DFT results

Q: What does MACE-MPA-0 (machine-learned potential) give for Mg2ZnCuO4 (Pm) (remark: doubtful: the cell and its end members may not have kept one structure)?
A: The excess enthalpy over a mechanical mixture of Pmn21 MgZnO2 and Pmn21 MgCuO2 is 41.71 meV per atom.